First-principles data

When a Bi-on-Mg substitution in wurtzite magnesium selenide (1 in 24) is calculated with r2SCAN+D3(BJ) (remark: doubtful: it includes the strain energy of another functional's geometry), the substitution energy is 4.02 eV.
When a neutral vacancy on the Hf sublattice (8-fold site) in Hf3Rh4In in #166 (32-atom cell, from the pure elements) is calculated with PET-OMAD-S (machine-learned potential), the formation energy is 2.50 eV.
When CsRbAuP in Ama2 is calculated with r²SCAN, the formation energy is -0.57 eV per atom.
We ran HSE06 on Sr2BiSbO2Te3 in #8 and found that its calculated band gap is 1.05 eV.
We ran r²SCAN on a neutral vacancy on the Si sublattice (site 9 of 12) in GeSi12C3 in #1 (32-atom cell, from the pure elements) and found that its formation energy is 0.97 eV.
We ran WC on SrHOBr in #186 and found that its elastic constant C13 is 19.51 GPa, its elastic constant C33 is 65.25 GPa, its elastic constant C44 is 7.92 GPa, its Poisson's ratio (Hill average) is 0.337, its longitudinal speed of sound in a polycrystal is 3.763 km/s and its transverse speed of sound in a polycrystal is 1.867 km/s.
When a 2D slab of V2Se in #129 (3 layers) is calculated with r²SCAN, the density of states within about 0.2 eV of the Fermi level is 0.750 states/eV per atom.
We ran HSE06 on a neutral O interstitial in Si7CGe6 in R3 (28-atom cell, from the pure elements) (remark: doubtful: it includes the strain energy of another functional's geometry) and found that its formation energy is -2.01 eV.
When Zn substituting for Mo (site 2 of 2) in β-MgMoO4 in C2/m (1 in 4) is calculated with PBEsol (remark: doubtful: the cell isn't fully relaxed), the net spin moment of the cell is 4 μB and the largest spin moment on one atom is 0.986 μB.
In experiments on undoped Cu2ZnGeS4 (wurtz-stannite, Pmn21), the band gap is 2.25 eV (direct). When a Sn-on-Ge substitution in wurtzite-stannite CZGS in #31 (1 in 4) is calculated with RS-DDH, the calculated widest gap near the Fermi level is 1.508 eV and the calculated gap between filled and empty levels is 1.508 eV.
When Si substituting for Ga in GaVO4 in Pnc2 (12.5% Si) is calculated with r²SCAN, the net spin moment of the cell is 1 μB and the largest spin moment on one atom is 0.333 μB.
We ran HSE06 on the (10-11) surface of Pd2AuSn4 in R-3m (7.5 Å film) and found that its density of states within about 0.2 eV of the Fermi level is 0.312 states/eV per atom.